r2SCAN+rVV10 run on monoclinic InPdTe4 in C2/m, No. 12 finished: reflectance (λ = 450 nm) = 59 %, reflectance (λ = 550 nm) = 64 %, reflectance (λ = 633 nm) = 67 %, reflectance (λ = 650 nm) = 68 %
DFT-HSE06 run on tetragonal Ca4AsSe2Cl in I4/mmm, No. 139 finished: theoretical energy gap = 2.22 eV
r2SCAN+U run on trigonal AuNiAgF6 in P-31c, No. 163 finished: occupation n_4d per Ag atom = 9.8, occupied Ag 4d band center relative to the valence band maximum = -0.93 eV, occupation n_3d per Ni atom = 8.1, occupied Ni 3d band center relative to the valence band maximum = -2.78 eV, occupation n_5d per Au atom = 8.8, occupied Au 5d band center relative to the valence band maximum = -3.77 eV
DFT-r2SCAN run on Ti2CrIr2AuAl2 in P-4m2 finished: ⟨V_Bader⟩(Ti) = 9.2 Å3, ⟨V_Bader⟩(Cr) = 13.6 Å3, ⟨V_Bader⟩(Ir) = 25.5 Å3, ⟨V_Bader⟩(Au) = 20.8 Å3, ⟨V_Bader⟩(Al) = 6.2 Å3
r2SCAN+rVV10 run on rhombohedral UI2F in R3m, No. 160 finished: depth of the other spin channel's band edge below the valence band maximum = 2.14 eV, opposite-spin conduction band edge above the CBM = 0.65 eV
DFT-r2SCAN run on Ag2ZrSn in P4/mmm finished: cell volume per atom = 20.0 Å3/atom
r2SCAN+rVV10 run on TiTe5 in Cm finished: E_form = -0.37 eV per atom
r2SCAN+rVV10 shifted to the HSE06 gap run on cubic InNa6Br8 in Fm-3m, No. 225 finished: direct absorption coefficient at 589 nm = 0.00 per μm, ideal solar conversion efficiency of a 0.5 micron thick PV cell without phonon-assisted absorption = 3.8 %
DFT-r2SCAN run on tetragonal Al4GaCu3Ca2 in P-4m2, No. 115 finished: ħω_p = 5.68 eV, Fermi-surface rms average of v_F = 7.43 ×10⁵ m/s, figure of merit ρ_0λ = 11.6 ×10⁻¹⁶ Ω m², smallest principal plasma frequency = 4.61 eV, maximum plasma frequency = 6.15 eV, figure of merit ρλ along the optimal transport axis = 9.84 ×10⁻¹⁶ Ω m²
DFT-r2SCAN run on orthorhombic BaGe5 in Imma, No. 74 finished: resistivity–mean free path product along the worst axis = 110 ×10⁻¹⁶ Ω m²
DFT-r2SCAN run on hexagonal Ni2Mg in P63/mmc, No. 194 finished: occupation n_3d per Ni atom = 8.9, normalized first moment of the occupied Ni 3d projected density of states about E_F = -2.02 eV
r2SCAN+rVV10 run on monoclinic CdGe5Br12 in C2/m, No. 12 finished: electron effective mass along [010] = 0.32 m0, effective electron mass in the a direction = 0.32 m0
DFT-r2SCAN run on orthorhombic LaCaON in Pbcm, No. 57 finished: electron effective mass along [001] = 0.39 m0, electron effective mass along [010] = 0.83 m0, effective electron mass in the a direction = 1.4 m0
DFT-r2SCAN run on tetragonal YbK2P4O12 in I-4, No. 82 finished: potassium electric field gradient (V_zz) = -2.52 ×10²¹ V/m², potassium electric field gradient (EFG) asymmetry parameter = 0.06, magnitude of e²qQ/h at the K site = 3.68 MHz, maximum potassium nuclear quadrupole resonance (NQR) frequency = 1.84 MHz, phosphorus electric field gradient (V_zz) = -8.14 ×10²¹ V/m², phosphorus electric field gradient (EFG) asymmetry parameter = 0.59
r2SCAN+U run on monoclinic CrLaO4 in P21/c, No. 14 finished: magnitude of e²qQ/h at the Cr site = 22.2 MHz, maximum chromium nuclear quadrupole resonance (NQR) frequency = 12.2 MHz
r2SCAN with spin–orbit coupling run on orthorhombic BiCdCaSrAs in Cmc21, No. 36 finished: magnitude of the valence-band spin splitting = 95 meV, linear-in-k valence-band spin-splitting parameter = 2.6 eV Å, spin splitting of the conduction band = 62 meV, conduction-band spin-splitting constant α = 1.8 eV Å
DFT-r2SCAN run on monoclinic Sn2Mn2Sc2C in C2/m, No. 12 finished: bulk modulus B_0 = 80 GPa
DFT-r2SCAN run on trigonal RuCdLiF6 in P-31c, No. 163 finished: effective density of states in the valence band at room temperature = 1.3e+21 per cm³, separation of the two highest valence bands in the VBM spin channel = 0.00 eV, absolute energy difference between the majority- and minority-spin VBMs = 0.40 eV
DFT-r2SCAN run on tetragonal CuPd14Mn in P4/mmm, No. 123 finished: bulk modulus B_0 = 177 GPa
r2SCAN+rVV10 run on trigonal PuNaKBr6 in P-31c, No. 163 finished: distance between the nearest plutonium and bromine atoms = 2.76 Å, distance between the nearest sodium and bromine atoms = 2.92 Å, distance between the nearest potassium and bromine atoms = 3.22 Å
DFT-r2SCAN run on tetragonal AlAu6Ba in P4/mmm, No. 123 finished: occupation n_5p per Ba atom = 6.0, normalized first moment of the occupied Ba 5p projected density of states about E_F = -13.67 eV, occupation n_5d per Au atom = 9.7, normalized first moment of the occupied Au 5d projected density of states about E_F = -4.51 eV, occupation n_3p per Al atom = 2.5, normalized first moment of the occupied Al 3p projected density of states about E_F = -4.29 eV
DFT-r2SCAN run on monoclinic Bi4Pd2Ir in C2/m, No. 12 finished: small-sphere absorption in water over the 400–700 nm range = 15 μm²/μm³, small-sphere absorption in water over the 700–1350 nm range = 3.9 μm²/μm³
r2SCAN+U+rVV10 run on NaAgFeBr5 in C2/c finished: E_form = -0.83 eV per atom
DFT-r2SCAN run on ScNi in Pm-3m finished: CIELAB lightness L* = 64, CIE a* = 7, yellowness (b*) = -4, chroma C* = 8